DFT results

With HSE12s, we obtain for BaMn2Sb2 (I4/mmm, No. 139) (remark: not the ground state; doubtful: it relaxed to a cell whose proportions differ from the given one's by over 8%) a net magnetization of 1.98 Bohr magnetons per atom. Calculations on Mg2ZnS3 (P63/mcm, No. 193) (lattice parameters set to Mg2ZnSe3 values) with HSE06 yield a calculated direct gap E_g,dir of 3.049 eV. With SevenNet-0 (machine-learned potential), we obtain for CaRhSi (P4/nmm, No. 129) a bulk modulus of 62 GPa. Calculations on Mo3Ru2Cu3 (Amm2, No. 38) with PBEsol yield a mass density of 10.42 g/cm^3, a mean NN distance of 2.581 Å, a unit-cell parameter a of 4.294 Å, a unit cell dimension b of 5.348 Å, a unit cell dimension c of 9.447 Å and a mean distance between the ruthenium site and the 12 closest atoms of 2.678 Å. Calculations on LaPdIn2 (Cmcm, No. 63) with SCAN (remark: doubtful: it includes the strain energy of another functional's geometry) yield a formation enthalpy of -0.82 eV per atom. With r2SCAN, we obtain for ScNi4In (F-43m, No. 216) a mass density of 8.208 g/cm^3, a mean NN distance of 2.550 Å, a unit-cell parameter a of 6.835 Å and a mean distance between the indium site and the 16 closest atoms of 2.864 Å. Experiment gives it a = 6.872 Å (MgCu4Sn type). With HSE06+D3(BJ), we obtain for Nb4S3Se5 (P3m1, No. 156) (uniaxially strained by +1.2% along [1-100]) a calculated bandgap energy of 0.00 eV. Calculations on Sr3CaS4 (Cmmm) with r²SCAN+D3(BJ)+SOC yield a formation enthalpy of -2.56 eV per atom. With HSE06, we obtain for AgCd2InO4 (I-42m, No. 121) a formation enthalpy of -0.97 eV per atom. Calculations on Ba2Cu3S5 (Cmmm, No. 65) with optB88-vdW yield an electronic DOS in a window of about ±0.2 eV centered on the Fermi energy of 0.344 states/eV per atom. Calculations on TiTa2Mo5 (I4/mmm, No. 139) with r²SCAN+SOC yield a formation enthalpy of -0.14 eV per atom. Calculations on CsAgS (P63/mmc, No. 194) with r²SCAN+D3(BJ) (remark: doubtful: it includes the strain energy of another functional's geometry) yield a formation enthalpy of -0.82 eV per atom.